Crystal; Symmetry; Case; Method; Remark; Result
H-passivated Si(001)-(2×1) with one C atom immediately below the reaction site; -; "reaction BH3(g) + H* → BH2* + H2(g) (exchange with a surface group; the two bonds swap partners) at a surface Si atom, 2.36 nm² supercell"; ωB97M-V//r2SCAN+rVV10; "not checked against measurements; a barrierless path may exist; a higher saddle may lie on the way; the saddle covers only a later part of the step; the saddle covers only part of the step; the saddle may be that of another motion"; reverse barrier (from the adsorbed products) 0.12 eV
wurtzite ZnO alloyed with Cd at 8.33% of the cation sites; -; (0001) film, 0% biaxial strain, Zn₄₄Cd₄O₄₈ SQS cell, homogeneous polarization switching via the h-BN-like structure; r2SCAN+rVV10; "this method missed its lab check; real films switch at far lower fields"; "intrinsic coercive field from the path's steepest slope (forward) 28.0 MV/cm; intrinsic coercive field from the path's steepest slope (backward) 28.0 MV/cm"
single-layer CuGaP₂S₆ with the CuInP₂S₆ structure; -; zero polar displacement, clamped to the polar-phase cell; DFT-PBEsol; not checked against measurements; energy relative to the polar form 188.37 meV per 10-atom cell
magnesia (MgO); -; B_Mg–F_O pair, charge -1, spin 1/2, about Cs symmetry, nucleus: O with 5 Mg at 1.98 to 2.06 Å, 3.24 Å from the atom with the most spin; DFT-HSE06; -; "isotropic ¹⁷O hyperfine coupling a -8.78 MHz; axial ¹⁷O hyperfine coupling b (A∥ = a + 2b) -1.34 MHz; quadrupole coupling eQVzz/h of ¹⁷O 1.53 MHz; field-gradient asymmetry η 0.12; net spin on the atom (in its Voronoi cell) 0.014 electrons; net s spin on the atom (in its PAW sphere) 0.001 electrons"
Ni3Si; Pm-3m; Cl trapped at a vacancy of Ni, Cl next to 4 Ni and 4 Si, including the vacancy's formation, Cl taken from HCl with release of H2, removed Ni referred to the pure element; r2SCAN+rVV10 on rescaled r2SCAN geometries; not checked against measurements; "solution energy (without zero-point energy) 4.86 eV; solution energy (with zero-point energy from r2SCAN) 4.87 eV"
a-In–Ga–Zn–O with cation ratio In:Ga:Zn = 1:3:2; -; "O atom (bonded to 1 Ga and 3 Zn; 3.95 Å from the defect) at an O vacancy holding one H (charge +1; as H on metal; the missing O was bonded to 2 Ga and 1 Zn; nearest metals Ga at 1.8 Å, Zn at 2.0 Å, Ga at 2.8 Å, Zn at 3.3 Å and Ga at 3.5 Å)"; DFT-r2SCAN; "such values missed their lab check; a learned potential made the glass; includes a lasting rearrangement of the glass"; "quadrupole coupling C_Q of ¹⁷O -1.83 MHz; field-gradient asymmetry η 0.71"
Zr single atom + V_S(top) in free-standing GaS monolayer; -; -; HSE06+rVV10 on r2SCAN+rVV10 geometries; "the same calculation in r2SCAN+rVV10 missed its lab check; may not be converged"; "energy relative to the free atom (at the transition state for passing through) -3.47 eV; energy relative to an adatom on the pristine sheet (at the transition state for passing through) -0.20 eV"
niobium diboride (NbB₂); P6/mmm, #191; vacancy-assisted Ge migration, replacing niobium, with a niobium-site vacancy as its partner; RPBE on r2SCAN geometries; "not checked against measurements; an upper bound; activation energies built on it missed their lab check"; "migration barrier (within the (001) plane) 4.29 eV; upper bound on the migration barrier (in all three dimensions) 7.02 eV; top of the highest hop in which the guest moves (above the lowest guest-vacancy pair) 0.62 eV"
cuprous iodide (CuI); F4̄3m, #216; tensile loading in the [110] direction, uniaxial stress state; DFT-r2SCAN; past the first instability in r2SCAN; "distance between the Cu-I neighbours that the load stretches most (at 17.5% tensile strain) 2.774 Å; distance between the Cu-I neighbours that the load stretches most (at 20% tensile strain) 2.811 Å; distance between the Cu-I neighbours that the load stretches most (at 22.5% tensile strain) 2.847 Å; distance between the Cu-I neighbours that the load stretches most (at 25% tensile strain) 2.885 Å"
β-Si₃N₄(0001) slab capped with 6.0 OH/nm² and 6.0 NH/nm²; -; etch step (*N)2(*NH)SiF + HF(g) + HF(g) → (*N)(*NH)SiF2 + *NH + HF(g) (HF breaking the Si-N back bond (to *N), with a second HF as the proton's relay), cell area 1.50 nm²; HSE06-D3(BJ)//r2SCAN+rVV10 with a CCSD(T) cluster correction; "r2SCAN+rVV10 missed its lab check on barriers; the surface is metastable, as it has a lower form"; activation barrier (from the adsorbed state) 1.42 eV
cleavage of adsorbed RhCl(CO)₂ to adsorbed RhCl(CO) plus adsorbed CO on Si-terminated MnP-type RhSi(011) (b < a < c) precovered to 12.6 Si per nm²; -; supercell area of 1.58 nm²; harmonic transition-state theory on optB88-vdW//rev-vdW-DF2; "the same calculation in rev-vdW-DF2 missed its lab check on clean surfaces' barriers; the search may have missed a lower arrangement of the layer; only an estimate, as no saddle converged; may be too fast, as any rise to the separated fragments isn't counted"; log10 of the reaction probability per collision from the gas (300 °C) 0.0
single-layer CuScP₂Se₆ with the CuInP₂S₆ structure; -; zero polar displacement, clamped to the polar-phase cell; DFT-r2SCAN; not checked against measurements; energy relative to the polar form 115.72 meV per 10-atom cell
bare monoclinic-phase ZrO₂ (1̄11) substrate; -; Mo atom (bonded to O and 4 Cl, and to O of the surface) of intact adsorbed MoOCl4, adsorbed at an areal density of 0.75/nm²; r2SCAN on r2SCAN+rVV10 geometries; partly dissociated, with a bond stretched by over 18%; Bader charge of Mo (ground state) 2.50 e
the reaction CH3CH(CH2)NH2* → CH2CH(CH2)NH2* + H* on Al-terminated NiAl(100); -; -; rev-vdW-DF2; -; "C-H distance in the transition state (breaking bond) 1.44 Å; magnitude of the transition state's imaginary frequency (rigid slab) 1327 cm-1; net Bader charge on the adsorbate in the transition state -1.54 e; zero-point correction to the forward barrier -0.20 eV"
argutite (germanium oxide); -; Ta_Ge defect, total magnetic moment 0 μB for q = +1 and 1 μB for q = 0; DFT-r2SCAN; "one charge would lose its carrier to a band; from an extrapolated curve; such barriers missed their lab check, and real ones can be far lower"; "Marcus capture barrier (electron capture at charge +1) 0.34 eV; Marcus capture barrier (hole capture at charge 0) 1.65 eV"
gas-phase ligand-exchange TS for WO₂Cl₂ + BBr₃ → WO₂BrCl + BBr₂Cl; -; step 1 of 2 on the singlet surface; ωB97X-D3(BJ); -; "W-Cl distance (bond that the reaction breaks) 2.35 Å; W-Cl Mayer bond order (bond that the reaction breaks) 0.81; B-Br distance (bond that the reaction breaks) 1.99 Å; B-Br Mayer bond order (bond that the reaction breaks) 1.05; W-Br distance (bond that the reaction forms) 2.86 Å; W-Br Mayer bond order (bond that the reaction forms) 0.34"
rutile SnO2; P42/mnm; Hg on Sn's site, charge 0, spin 1, about D2h symmetry, nucleus: O with 3 Sn at 2.06 to 2.07 Å, 4.68 Å from the atom with the most spin, mean of 2 alike; r2SCAN on HSE06 geometries; -; "quadrupole coupling eQVzz/h of ¹⁷O 6.50 MHz; net spin on the atom (in its Voronoi cell) 0.029 electrons"
amorphous indium zinc oxide with an atomic In:Zn ratio of 2:1; -; Zn atom (bonded to 4 O at 1.89 to 2.02 Å), pristine, quenched model 3; LAK on r2SCAN geometries; "such values missed their lab check; a learned potential made the glass"; quadrupole coupling C_Q of ⁶⁷Zn 27.2 MHz
zinc blende SiGe; F4̄3m, #216; Sn_Ge–V_Si pair, an ordered alloy, charge +1, spin 1/2, about Cs symmetry, nucleus: Ge with 3 Si at 2.40 to 2.43 Å, with the most spin; DFT-HSE06; sensitive to the k-mesh; "net spin on the atom (in its Voronoi cell) 0.306 electrons; net s spin on the atom (in its PAW sphere) 0.035 electrons; net p spin on the atom (in its PAW sphere) 0.145 electrons; net d spin on the atom (in its PAW sphere) -0.001 electrons"
clean (111) surface of aluminum; -; "band of the skeletal bend at CH bonded to two C and Ru (mixed with the bend of CH bonded to two C and Ru; skeletal bend at Ru bonded to four Al and five C; the higher in wavenumber of 2 such; 2 modes per cell) at the reacting site after the step RuCp2 → Ru(C5H5)* + C5H5*, 1.1 nm² surface cell"; r2SCAN+rVV10; "such values missed their lab check in r2SCAN+rVV10; the product may have lower forms"; harmonic wavenumber (intensity-weighted mean) 828 cm-1
H/Si(110) (H-capped everywhere but the reacting site); -; band of the Si-H stretch of SiH bonded to three Si (2 modes per cell) beside the reacting site before the step SiH2Cl2(g) → SiH2Cl* + Cl* (at two bonded surface atoms (bare Ge and bare Ge)), 1.3 nm² surface cell; DFT-PBEsol; -; harmonic wavenumber (intensity-weighted mean) 2078 cm-1
clean (110) surface of molybdenum; -; Hf atom (bonded to 4 N) of intact adsorbed Hf(NEtMe)4, adsorbed at an areal density of 0.65/nm²; r2SCAN ΔSCF on r2SCAN+rVV10 geometries; "its lab check passed, but had no case like this; its calibration, in a metal, may not carry over; less sure for a transition metal in a compound"; core-level Hf 4f7/2 binding energy (from the Fermi level, calibrated to one measured line) 15.33 eV
free-standing (111) slab of nonpolar orthorhombic (Pbcn) Hf₀.₅Zr₀.₅O₂ with 5 cation layers; -; indices based on a 4.9 × 5.7 × 5.2 Å unit cell, alternating Hf/Zr layers, 2 NH substituted for O per 48 Å² on each side; one-shot HSE06 on r2SCAN+rVV10 orbitals and geometries; "this method missed its lab check; it may have no barrier to the lower form; sensitive to the arrangement of H; only metastable; the k-mesh can miss a band edge"; "ionisation energy (from the bulk band edge, face with the higher vacuum level) 7.88 eV; ionisation energy (from the bulk band edge, face with the lower vacuum level) 7.75 eV"
(110) face of bare tungsten; -; ordered monolayer of the carboxylic acid C7H5F9O2 (R-COOH → RCOO* + ½ H2, R = 1H,1H,2H,2H-perfluorohexyl), 2.36 × 10¹⁴ molecules/cm², 1 per cell; rev-vdW-DF2; "this kind of calculation missed its lab check; such tilts were far too large; a carboxylate has bent over, and binds through its carbon too"; tilt of the tails from the surface normal 61 degrees